First-principles data

1. Si₅Ge₂Sn₃ (Imm2, No. 44), neutral missing Ge atom (next to 4 Si), 30-atom cell, from the pure elements: DFT-r2SCAN defect formation enthalpy ΔHf 3.75 eV
2. Sr2IrNiO6 (I4/m), (100) surface, 8.2 Å film: DFT (LDA) (remark: doubtful: it includes the strain energy of another functional's geometry) surface energy γ 1.45 J m⁻²
3. reidite (ZrSiO₄) (I4₁/a, No. 88), C replacing O, 1 in 16: DFT-HSE06 ΔE_sub 8.69 eV
4. RbSnCl₂I (P2₁/m, No. 11): DFT (LDA) calculated bandgap energy 2.04 eV
5. CuAlF₆ (R3̄, No. 148): RS-DDH calculated widest gap in the density of states around EF 6.300 eV, calculated occupied-unoccupied gap 4.188 eV, largest local magnetic moment (spin contribution) 1.272 μ_B
6. Ti₂SbTe₂ (R3̄m, No. 166), isolated sheet, 2 layers: r²SCAN+D3(BJ) calculated bandgap energy 0.00 eV
7. CrIr4 (I4/m), (001) surface, 5.7 Å film: r²SCAN+rVV10 vacuum work function 5.28 eV
8. TaAlB (C2/c): DFT-HSE06 near-Fermi-level density of states (DOS, window half-width ≈ 0.4 eV) 0.272 states/eV per atom
9. Au₂In₂Bi(100) (Cmc2₁, No. 36), 8.6 Å film: DFT-PBEsol vacuum work function 4.25 eV
10. hcp Ru (P63/mmc), Zr substituting for Ru, 1 in 36: DFT-PBEsol ΔE_sub -0.14 eV
11. LaTaGe (P4/nmm, No. 129): BEEF-vdW near-Fermi-level density of states (DOS, window half-width ≈ 0.4 eV) 0.762 states/eV per atom
12. CaAsSe₃ (P1, No. 1), Cl replacing Se (site 4 of 6), 1 in 18: DFT (LDA) (remark: doubtful: it includes the strain energy of another functional's geometry) ΔE_sub -0.99 eV
13. Fe (P6/mmm, No. 191): MGGAC net magnetization 2.65 μB per atom; vs experimental value: Fe (Im-3m): saturation moment per atom = 2.22 μB (from saturation magnetisation)
14. Sn₃PO₄F₃ (P1, No. 1), S replacing O (1-fold site), 1 in 12: DFT-r2SCAN ΔE_sub 3.03 eV
15. AgSbS (Pnma, No. 62): DFT-PBEsol bulk elastic modulus 51 GPa
16. LaScGa₂ (P4/mmm, No. 123): optPBE-vdW near-Fermi-level density of states (DOS, window half-width ≈ 0.4 eV) 0.673 states/eV per atom